Computed values

* Zn₂In₂O₅ (P6₃/mmc): DFT (r2SCAN) electron density of states mass 0.19 m_e, effective density of conduction states at 300 K 2.2e+18 per cm³, distance to the next conduction band 0.55 eV, hole mass 3.0 m_e, hole density of states mass 5.3 m_e, effective density of valence states at 300 K 3.1e+20 per cm³
* C2H6N8O4 (P-1): r2SCAN+rVV10 electron density of states mass 6.2 m_e, effective density of conduction states at 300 K 3.9e+20 per cm³, distance to the next conduction band 0.11 eV, hole mass 17 m_e, hole density of states mass 14 m_e, effective density of valence states at 300 K 1.3e+21 per cm³
* PbLa₂S₄ (I4̄2d): DFT (r2SCAN) electron density of states mass 1.1 m_e, effective density of conduction states at 300 K 2.8e+19 per cm³, distance to the next conduction band 0.37 eV, hole mass 1.5 m_e, hole density of states mass 4.8 m_e, effective density of valence states at 300 K 2.6e+20 per cm³
* Cs₃K₂P₄ (C2/m): r2SCAN+rVV10 electron density of states mass 1.6 m_e, effective density of conduction states at 300 K 5.2e+19 per cm³, distance to the next conduction band of its spin 0.60 eV, hole mass 2.4 m_e, hole density of states mass 4.5 m_e, effective density of valence states at 300 K 2.4e+20 per cm³